gaseous RuH(PF3)2, name: hydridobis(trifluorophosphine)ruthenium by ωB97X-D3(BJ) → r(Ru-H) 1.547 Å, center-to-ligand Ru-P separation 2.139 Å, angle subtended at Ru by H and P 84 deg, P–Ru–P angle 100 deg
gas-phase ligand exchange Ru(EtCp)(dmpd) + AlH3 → RuH(dmpd) + AlH2(EtCp), dmpd: 2,4-dimethylpentadienyl by ωB97X-D3(BJ) → d(Ru–H) of the new bond in the first product 1.64 Å, Mayer's bond order for the new ruthenium-hydrogen bond in the first-listed product 0.88, Hirshfeld charge of Ru in the first product 0.33 e, d(Al–C) of the new bond in the second product 2.22 Å, Mayer bond order between the newly bonded Al and C atoms in the second product 1.87, q_Hirshfeld(Al) in product 2 0.39 e
gas-phase reaction Ru(C2H5)Cp(CO)2 + SiH(NH2)3 → RuH(C2H5)(CO)2 + Si(NH2)3(cyclo[CHCHCHCHCH]), second reactant: a molecular model of a hydride on nitride; surface modeled: silicon nitride by ωB97X-V → d(Ru–H) of the new bond in the first product 1.54 Å, Mayer's bond order for the new ruthenium-hydrogen bond in the first-listed product 0.92, Hirshfeld charge of Ru in the first product 0.28 e
gaseous RuHF, name: fluorohydridoruthenium by ωB97X-D3(BJ) (remark: a ground state's spin is unsure) → r(Ru-H) 1.679 Å, r(Ru-F) 1.905 Å, angle subtended at Ru by F and H 158 deg
gaseous RuH(CO), name: carbonylhydridoruthenium by ωB97X-D3(BJ) → r(Ru-H) 1.562 Å, r(Ru-C) 1.786 Å, angle subtended at Ru by C and H 85 deg
the gas-phase reaction Ru(EtCp)(dmpd) + SiH(NH2)3 → RuH(dmpd) + Si(NH2)3(cyclo[C(CH2CH3)CHCHCHCH]), second reactant: a molecular model of a hydride on nitride; surface modeled: silicon nitride; dmpd: 2,4-dimethylpentadienyl by ωB97X-D3(BJ) → d(Ru–H) of the new bond in the first product 1.64 Å, Mayer's bond order for the new ruthenium-hydrogen bond in the first-listed product 0.88, Hirshfeld charge of Ru in the first product 0.33 e, d(Si–C) of the new bond in the second product 1.92 Å, Mayer bond order between the newly bonded Si and C atoms in the second product 0.85, q_Hirshfeld(Si) in product 2 0.45 e
gas-phase reaction Ru(C2H5)Cp(CO)2 + SiH(OSiH3)3 → RuHCp(CO)2 + Si(OSiH3)3(CH2CH3), second reactant: a molecular model of a hydride; surface modeled: silica by ωB97X-D3(BJ) → d(Ru–H) of the new bond in the first product 1.58 Å, Mayer's bond order for the new ruthenium-hydrogen bond in the first-listed product 0.82, Hirshfeld charge of Ru in the first product 0.26 e, d(Si–C) of the new bond in the second product 1.84 Å, Mayer bond order between the newly bonded Si and C atoms in the second product 1.16, q_Hirshfeld(Si) at the reaction site in the second product 0.56 e
gaseous RuH2F2, name: difluorodihydridoruthenium by ωB97X-D3(BJ) → center-to-ligand Ru-H separation 1.538 Å, center-to-ligand Ru-F separation 1.842 Å, F–Ru–F angle 165 deg, angle subtended at Ru by F and H 96 deg, H–Ru–H angle 82 deg
gaseous RuH(CO)2⁺, singlet, cation of: dicarbonylhydridoruthenium by ωB97X-D3(BJ) → r(Ru-H) 1.528 Å, center-to-ligand Ru-C separation 1.852 Å, C–Ru–C angle 88 deg, angle subtended at Ru by C and H 85 deg
the gas-phase ligand exchange Ru(acac)2(CO)2 + Si2H6 → RuH(acac)(CO)2 + CH3C(O)CHC(CH3)OSiH2SiH3, acac: acetylacetonate by ωB97X-D3(BJ) → d(Ru–H) of the new bond in the first product 1.54 Å, Mayer's bond order for the new ruthenium-hydrogen bond in the first-listed product 0.95, Hirshfeld charge of Ru in the first product 0.36 e, d(Si–O) of the new bond in the second product 1.70 Å, Mayer bond order between the newly bonded Si and O atoms in the second product 1.09, q_Hirshfeld(Si) at the reaction site in the second product 0.28 e